crystal & system & functional & remark & quadrupole coupling C_Q of ¹⁷O [MHz] & field-gradient asymmetry η \\
\hline
amorphous InGaZnO4 generated with a cooling rate of 270 K/ps & O atom (bonded to 1 In and 2 Ga; 2.68 Å from the defect) at an O vacancy (charge 0; the missing O was bonded to 1 In, 2 Ga and 1 Zn; nearest metals Ga at 1.5 Å, Zn at 1.7 Å, Ga at 2.4 Å, In at 2.5 Å and In at 3.5 Å) & r²SCAN & such values missed their lab check; a learned potential made the glass & -5.29 & 0.75 \\